Calculated properties

GeSiO4 in P21/c, (010) surface, 6.6 Å film; PBE0+D3(BJ); valence band maximum below the vacuum level 10.16 eV
red mercury(II) iodide, nanosheet, 5L; LDA; valence band maximum below the vacuum level 6.16 eV
SrZn2As2(11-20) slab in P-3m1, d_slab = 4.3 Å; PBE; valence band maximum below the vacuum level 4.22 eV
Al4P2AsSb in Cm, (010) surface, 6.1 Å film; PBE+D4; valence band maximum below the vacuum level 5.35 eV
InGaP2(11-20) slab in P3m1, d_slab = 8.0 Å; r²SCAN; valence band maximum below the vacuum level 5.67 eV
ZrSn2PtSe8 in P2/m, nanosheet, 2L; PBE+D3(BJ); valence band maximum below the vacuum level 5.70 eV
β-Si3N4 in P63/m, (0001) surface, 4.4 Å film; PBE+D3(BJ); valence band maximum below the vacuum level 5.84 eV
magnesium orthostannate(100) slab in Pbam, d_slab = 7.8 Å; PBE; valence band maximum below the vacuum level 6.54 eV
rutile hafnium dioxide(001) slab, d_slab = 4.9 Å; r²SCAN; valence band maximum below the vacuum level 4.94 eV
Bi3SbSe2Te4 in Cm, nanosheet, 1 layer thick; PBE+D3(BJ) (remark: doubtful); valence band maximum below the vacuum level 5.65 eV
AlGaMgO4 in R3m, (11-20) surface, 7.9 Å film; LDA; valence band maximum below the vacuum level 6.03 eV
CdZn2O3(11-20) slab in P3m1, d_slab = 8.4 Å; PBE; valence band maximum below the vacuum level 5.75 eV
MoSeTe in P63mc, nanosheet, 1 layer thick; rev-vdW-DF2 (remark: doubtful); valence band maximum below the vacuum level 5.72 eV
HfSnS4 in Imma, (110) surface, 5.2 Å film; PBE; valence band maximum below the vacuum level 6.01 eV
Ga2NAs(11-20) slab in R3m, d_slab = 7.2 Å; PBE; valence band maximum below the vacuum level 4.81 eV
ZrPtS2Se2, I_S (next to 1 Pt and 2 Zr) in a sheet, I doping level: 25%; r²SCAN (remark: doubtful); valence band maximum below the vacuum level 5.42 eV
ScAlN2(010) slab in Pmmn, d_slab = 10.9 Å; r²SCAN; valence band maximum below the vacuum level 4.13 eV
Al3B2P5 in Imm2, (100) surface, 7.2 Å film; HSE06@PBE; valence band maximum below the vacuum level 5.97 eV
hafnium orthosilicate(010) slab in Cmmm, d_slab = 6.5 Å; r2SCAN+D3(BJ)-ATM; valence band maximum below the vacuum level 7.59 eV
lithium niobite(11-20) slab in P63/mmc, d_slab = 5.8 Å; PBE; valence band maximum below the vacuum level 2.53 eV
InGaN2(11-20) slab in P3m1, d_slab = 10.1 Å; PBEsol; valence band maximum below the vacuum level 5.43 eV
hafnium titanate(100) slab in P21, d_slab = 9.7 Å; PBEsol; valence band maximum below the vacuum level 7.31 eV
BeMgO2(11-20) slab in P3m1, d_slab = 7.6 Å; LDA; valence band maximum below the vacuum level 5.68 eV
Al3N2As, film, in (100) orientation,, approximately 10 Å thick, indexed in the ordered unit cell, with Sb on the outermost As sites; HSEsol; valence band maximum below the vacuum level 5.64 eV
indium monotelluride in R3m, nanosheet, 1 layer thick; r2SCAN+D3(BJ); valence band maximum below the vacuum level 5.72 eV
ilmenite-type LiNbO3 in R-3, (0001) surface, 14.2 Å film; PBEsol; valence band maximum below the vacuum level 6.74 eV
B3 aluminum arsenide(110) slab, d_slab = 18.1 Å; r²SCAN; valence band maximum below the vacuum level 5.63 eV; vs expt.: AlAs (F-43m): ionisation energy = 6 eV
In2GaAl2As5(11-20) slab in R3m, d_slab = 4.2 Å; LDA; valence band maximum below the vacuum level 5.45 eV
monoclinic GaAlO3(100) slab, d_slab = 11.7 Å; PBEsol; valence band maximum below the vacuum level 6.83 eV
H4NF in P63mc, (10-10) surface, 3.8 Å film; LDA; valence band maximum below the vacuum level 7.08 eV
Cd2HgSeTe2(11-20) slab in P3m1, d_slab = 4.5 Å; SCAN; valence band maximum below the vacuum level 5.53 eV
orthorhombic MgSiN2 in Pna21, (100) surface, 10.6 Å film; PBE0@PBE; valence band maximum below the vacuum level 6.10 eV